Simulation summary

Compound; Symmetry; System; Theory; Remark; Result
LaIr2Al2; P4/nmm; (100) surface, 12.8 Å film; r²SCAN+D3(BJ); -; DOS near E_F (about ±0.2 eV) 0.543 states/eV per atom
orthorhombic BiGaO3; Pcca, orthorhombic; (001) slab, 9.9 Å film; HISS; -; VBM depth below vacuum 5.58 eV
YScPd2; Fm-3m; neutral Y-on-Sc antisite, 32-atom cell; DFT (PBEsol); -; DOS near E_F (about ±0.4 eV) 0.694 states/eV per atom
monoclinic Au8InSn2; C2/m, monoclinic; (100) slab, 7.4 Å film; DFT-LDA; doubtful: it includes the strain energy of another functional's geometry; surface energy 1.03 J m-2